First-principles data

r2SCAN run on Zr3TaSi4 [Pm] finished: mean distance from the Ta site to its 7 nearest neighbours = 2.716 Å